{"formula": "interstitial N at the coincidence interface of Al3Sc(111) with two sheets of graphene", "case": "one solute atom per 0.87 nm², matched at 3:16 surface cells, rotated by 30°, graphene strained by 1.8% and 1.8%", "xc": "r2SCAN+rVV10", "remark": "not checked against measurements; an idealized interface, with no sites tried inside the graphene", "free-surface segregation energy from an interstitial site in bulk Al3Sc (negative if bound) (solute on the graphene fracture surface) [eV]": 4.95}
{"formula": "Al3Sc(111)/Ti-terminated TiN(111) coincidence interface with an interstitial B atom", "case": "areal solute density 1/0.87 nm⁻², commensurate 1:4 surface cells, θ = 0°, ε(TiN) = -3.4%, -3.4%", "xc": "r2SCAN", "remark": "not checked against measurements; an idealized interface, with no sites tried inside the TiN; the conductor would break within itself first", "E_seg^FS, interstitial solute from bulk Al3Sc to the TiN fracture surface (negative = bound) [eV]": -0.88}
{"formula": "interstitial O at the Al3Sc(111)/Ta-terminated WC-type TaN(0001) interface", "case": "areal solute density 1/0.87 nm⁻², commensurate 1:4 surface cells, θ = 0°, ε(TaN) = -1.6%, -1.6%", "xc": "r2SCAN", "remark": "not checked against measurements; an idealized interface, with no sites tried inside the TaN; the host has moments that may be an artifact; the conductor would break within itself first", "E_seg^FS, interstitial solute from bulk Al3Sc to the TaN fracture surface (negative = bound) [eV]": -2.57}
{"formula": "interstitial C at the coincidence interface of Al3Sc(111) with Ru(0001)", "case": "one solute atom per 0.87 nm², matched at 3:13 surface cells, rotated by 16.1°, Ru strained by 2.7% and 2.7%", "xc": "r2SCAN", "remark": "not checked against measurements; an idealized interface, with no sites tried inside the Ru; the conductor would break within itself first", "free-surface segregation energy from an interstitial site in bulk Al3Sc (negative if bound) (solute on the Ru fracture surface) [eV]": -1.25}